We ran DFT (r2SCAN) on Lu2OS2 in P21/c (at p = 10 GPa) and found that its longest center-to-vertex distance in the Lu coordination polyhedron is 2.193 Å and its ΔV/V_0 is -8.012 %.